Simulation summary

When the indium gallium aluminum arsenide In₃Ga₂AlAs₆ [P4̄m2, No. 115] is calculated with DFT-r2SCAN, the lowest optical phonon frequency at Γ (imaginary shown as negative) is 44.74 cm^-1, the lattice thermal conductivity (κxx + κyy + κzz)/3 at room temperature is 18.46 W m-1 K-1, the κ_lat ⊥ c at room temperature is 20.85 W m-1 K-1, the lattice thermal conductivity in the c direction at room temperature is 13.66 W m-1 K-1 and the isotropic average of the lattice thermal conductivity tensor at room temperature in the absence of isotopic disorder is 18.53 W m-1 K-1. We ran DFT-HSE06 on Zn3V2O8 [P-1] (at 15 GPa) and found that its lowest optical phonon frequency at Γ (imaginary shown as negative) is -68.19 cm^-1. We ran HSE06+D3 on monobromosilane [Cmc2₁, No. 36] (at 4 GPa) and found that its lowest optical phonon frequency at Γ (imaginary shown as negative) is 57.18 cm^-1. We ran r2SCAN+D3(BJ) on 2H-tungsten(IV) selenide and found that its lowest optical phonon frequency at Γ (imaginary shown as negative) is 22.69 cm^-1. We ran DFT-HSE06 on beta-WB [Cmcm] (-2.4% uniaxial strain along [010]) and found that its lowest optical phonon frequency at Γ (imaginary shown as negative) is 170.0 cm^-1. We ran MACE-MPA-0+D3(BJ) (machine-learned potential) on TiAgNaRb₂Te₄ [C222, No. 21] and found that its lowest optical phonon frequency at Γ (imaginary shown as negative) is 17.19 cm^-1. We ran DFT-PBEsol on Sc2In2YN5 [R3m] and found that its lowest optical phonon frequency at Γ (imaginary shown as negative) is 78.82 cm^-1, its ⟨ε∞⟩ is 9.342, its κ_lat ⊥ c at room temperature is 9.529 W m-1 K-1 and its orientationally averaged refractive index in the long-wavelength limit is 3.056. When alpha-krypton(II) fluoride (at 6 GPa) is calculated with rVV10, the lowest optical phonon frequency at Γ (imaginary shown as negative) is 208.1 cm^-1. When the hafnium nickel silicide HfNiSi [P4/nmm, No. 129] is calculated with DFT-PBEsol, the lowest optical phonon frequency at Γ (imaginary shown as negative) is 109.9 cm^-1. When Sr₃STe₂ [I4/mmm, No. 139] is calculated with PET-OMat-S (machine-learned potential), the lowest optical phonon frequency at Γ (imaginary shown as negative) is 42.65 cm^-1. We ran MACE-MPA-0 (machine-learned potential) on the beryllium cadmium zinc oxide Be₂CdZnO₄ [P3m1, No. 156] and found that its lowest optical phonon frequency at Γ (imaginary shown as negative) is 50.46 cm^-1. When CdGeBr₆ [R3̄, No. 148] is calculated with DFT-PBEsol, the lowest optical phonon frequency at Γ (imaginary shown as negative) is 41.92 cm^-1. We ran GFN1-xTB (tight binding) on W3MoS2Se6 [P3m1] (+0.75% biaxial strain in the (0001) plane) (remark: doubtful: it relaxed to a cell whose proportions differ from the given one's by over 8%) and found that its lowest optical phonon frequency at Γ (imaginary shown as negative) is 15.04 cm^-1. We ran DFT-PBEsol on In₂Al₂AsBi₃ [P3m1, No. 156] and found that its lowest optical phonon frequency at Γ (imaginary shown as negative) is 25.03 cm^-1. When gamma-molybdenum monocarbide (-2% biaxial strain in the (0001) plane) is calculated with DFT-HSE06, the lowest optical phonon frequency at Γ (imaginary shown as negative) is 552.4 cm^-1. We ran DFT-r2SCAN on the scandium ruthenium carbide ScRu₃C [Pm3̄m, No. 221] and found that its lowest optical phonon frequency at Γ (imaginary shown as negative) is 138.9 cm^-1, its electron-phonon coupling strength λ is 0.208 and its electron mean free path λ (300 K) is 11.96 nm. When rock-salt indium mononitride [Fm3̄m, No. 225] (+1.5% uniaxial strain along [110]) is calculated with GFN1-xTB (tight binding), the lowest optical phonon frequency at Γ (imaginary shown as negative) is 246.8 cm^-1. We ran DFT-r2SCAN on Al₂GaAs₂Sb [Pm, No. 6] and found that its lowest optical phonon frequency at Γ (imaginary shown as negative) is 48.94 cm^-1. We ran rVV10 on WMo2S4Te2 [Cm] (+2% uniaxial strain along [010], other dimensions held) and found that its lowest optical phonon frequency at Γ (imaginary shown as negative) is 83.34 cm^-1. When the silver cadmium indium sulfide AgCd₂InS₄ [I4̄2m, No. 121] is calculated with DFT-HSE06, the lowest optical phonon frequency at Γ (imaginary shown as negative) is 47.54 cm^-1. We ran r2SCAN+rVV10 on Hf₃TeSe₈ [R3̄m, No. 166] and found that its lowest optical phonon frequency at Γ (imaginary shown as negative) is 35.63 cm^-1. When the barium strontium sulfide BaSr₃S₄ [P4/mmm, No. 123] is calculated with DFT (LDA), the lowest optical phonon frequency at Γ (imaginary shown as negative) is 53.04 cm^-1, the ⟨ε∞⟩ is 5.035, the orientationally averaged refractive index in the long-wavelength limit is 2.244 and the birefringence Δn (ne − no) is -0.001. We ran DFT-HSE06 on Nb₃W intermetallic [Pm3̄n, No. 223] (+3.38% shear strain between [001] and [110]) and found that its lowest optical phonon frequency at Γ (imaginary shown as negative) is 84.41 cm^-1. We ran PET-OMat-S (machine-learned potential) on Hf₃Zn₂In intermetallic [P4/mmm, No. 123] (+1% uniaxial strain along [001], other dimensions held) and found that its lowest optical phonon frequency at Γ (imaginary shown as negative) is 59.58 cm^-1. When double perovskite La₂MgGeO₆ (at 10 GPa) is calculated with DFT-r2SCAN, the lowest optical phonon frequency at Γ (imaginary shown as negative) is 45.42 cm^-1. We ran PET-OMat-S (machine-learned potential) on the scandium zirconium zinc nitride ScZr₂ZnN [P4/mmm, No. 123] and found that its lowest optical phonon frequency at Γ (imaginary shown as negative) is 128.8 cm^-1. We ran DFT-HSE06 on Mg2CaBN3 [P63/mmc] (-1.5% biaxial strain in the (0001) plane, other dimensions held) and found that its lowest optical phonon frequency at Γ (imaginary shown as negative) is 47.35 cm^-1. We ran DFT-HSE06 on Ti2CoAl3 [R-3m] (at 4 GPa) and found that its lowest optical phonon frequency at Γ (imaginary shown as negative) is 119.7 cm^-1. When HgCd3STe3 [R3m] is calculated with PET-OMat-S (machine-learned potential), the lowest optical phonon frequency at Γ (imaginary shown as negative) is 21.67 cm^-1. We ran PET-MAD-S 1.6 (machine-learned potential) on KIF₂ [P6₃/mmc, No. 194] (+3% biaxial strain in the (10-10) plane, other dimensions held) and found that its lowest optical phonon frequency at Γ (imaginary shown as negative) is -30.27 cm^-1. We ran PET-OMAD-S+D3(BJ) (machine-learned potential) on InGa4P3Sb2 [R3m] and found that its lowest optical phonon frequency at Γ (imaginary shown as negative) is 32.46 cm^-1. We ran PET-OMat-S (machine-learned potential) on ZnPbBi₂ intermetallic [I4̄2d, No. 122] and found that its lowest optical phonon frequency at Γ (imaginary shown as negative) is 25.87 cm^-1.